r²SCAN+U and HSE06 predicts that InGa2MoO6 (space group C2/c) has a static relative permittivity of 9.4.

HSE06+SOC gives free holes in orthorhombic SrCaMgAsP (space group Cmc21) a maximum PF/τ at 300 K of 4.8 ×10¹⁰ W/(m K² s), a maximum PF/τ at 600 K of 16 ×10¹⁰ W/(m K² s) and a maximum PF/τ at 900 K of 29 ×10¹⁰ W/(m K² s).

DFT-r2SCAN gives fluorite thorium oxide (temperature: 300 K) a third- to second-order force ratio F3/F2 in percent at classical thermal displacements of 12, a percent 4-phonon contribution to τ⁻¹ of heat-carrying phonons of 3 and an off-diagonal contribution to lattice thermal conductivity in percent of 2.

DFT-HSE06 predicts that orthorhombic Mg2MnN3 (space group Cmc21) has an optical dielectric constant of 6.41, a n of 2.53, an optical anisotropy Δn of 0.189, a reflectivity below the band gap of 0.188 and an electronic contribution to the polarizability of 10.8 Å³ per formula unit.

r²SCAN+U predicts that NbVO4 (space group P2/c) (at 600 K) has a κL along a in a single 100 nm grain of 4.2 W/mK, an intragrain lattice thermal conductivity along b for a grain size of 100 nm of 3.3 W/mK and a κL ∥ c (within one 100 nm grain) of 5.4 W/mK.

r²SCAN+rVV10 gives orthorhombic RbAgThSe3 (space group Cmcm) (temperature: 300 K) a median group velocity vg of the heat carriers in the most thermally resistive direction of 1.0 km s⁻¹ and a median τ of heat-carrying phonons along the direction of lowest κ of 22 ps.

DFT-r2SCAN gives tetragonal MgP (space group P42/mnm) a maximum phonon wavenumber of 447 cm-1, a ⟨ωph⟩ of 252 cm-1, a θD (from mean phonon frequency) of 484 K, a width of the largest phonon bandgap of 57 cm-1, a zero-point energy of 46.9 meV per atom and a cV(298 K) of 0.787 J/g·K.

r²SCAN+U predicts that orthorhombic MgVO3 (space group Cmcm) has a root mean square displacement (RMSD) of O along the crystallographic a axis at 298 K of 0.104 Å, a u_rms(O) along b at 298 K of 0.098 Å and an O c-axis RMS displacement at 298 K of 0.103 Å.

r²SCAN+U predicts that triclinic CoMoO3(SeO3)·H2O (space group P-1) (remark: without LO-TO splitting) has a highest phonon wavenumber at q = 0 (without LO–TO splitting) of 3433 cm-1.

r²SCAN+U and HSE06 gives monoclinic YBi3Cr4O12 (space group Pm) a frequency ω of the strongest infrared-active mode of 425 cm-1, an intensity of the strongest IR band of 1716 km/mol, an IR intensity summed over all modes of 21734 km/mol and a max. polar LO freq. of 681 cm-1.

PBEsol+SOC gives tetragonal Nb2Sn (space group I4/mmm) a relative increase in electrical resistivity with temperature at 300 K of 0.37 % per K, a specific electrical resistance at 77 K of 3.1 micro-ohm cm, a 8 nm wire resistivity at 300 K along the best of three axes of 31 micro-ohm cm, a current-weighted electron mean free path at 300 K of 7.4 nm, a Drude scattering time τ at 300 K of 13 fs and a Wiedemann–Franz estimate of κe at T = 300 K of 32 W/mK.

r²SCAN+SOC gives rhombohedral stannic sulfide (space group R-3m) a 900 K conductivity-to-relaxation-time ratio (undoped) of 0.00054 ×10¹⁸ per Ω m s.

r²SCAN+SOC predicts that electrons in CaZnSn (space group P63/mmc) (remark: The undoped crystal's own electrons and holes change the coefficient by 10 μV/K or more up to 10²¹ per cm³ at 300 K, up to 10²¹ at 600 K and up to 10²¹ at 900 K, and the second set's often at heavier doping and lower temperature too. Those values hang on the overlap, and on giving electrons and holes the same relaxation time. r2SCAN can close a real gap. HSE06 gives these bands no gap) has a Seebeck coefficient S at T = 300 K and doping concentration 1e+18 cm⁻³ of -32 μV/K, a Seebeck coefficient S at T = 300 K and doping concentration 1e+19 cm⁻³ of -32 μV/K, a Seebeck coefficient S at T = 300 K and doping concentration 1e+20 cm⁻³ of -36 μV/K and a Seebeck coefficient S at T = 300 K and doping concentration 1e+21 cm⁻³ of -43 μV/K.

HSE06+SOC gives Sr2Sb2O2S3 (space group C2/m) a 900 K conductivity-to-relaxation-time ratio (undoped) of 0.00042 ×10¹⁸ per Ω m s.

HSE06+SOC predicts that free holes in orthorhombic Ba2BiInSe5 (space group Cmc21) has a Seebeck coefficient S at T = 900 K and doping concentration 1e+18 cm⁻³ of 665 μV/K, a Seebeck coefficient S at T = 900 K and doping concentration 1e+19 cm⁻³ of 467 μV/K, a Seebeck coefficient S at T = 900 K and doping concentration 1e+20 cm⁻³ of 270 μV/K and a Seebeck coefficient S at T = 900 K and doping concentration 1e+21 cm⁻³ of 89 μV/K.

r²SCAN+rVV10 predicts that CaMg2Sb2 (space group P-3m1) (at 600 K) has a lattice contribution to the thermal conductivity parallel to a of 2.8 W/mK, a lattice thermal conductivity along the b axis of 2.8 W/mK and a c-axis lattice thermal conductivity of 2.6 W/mK.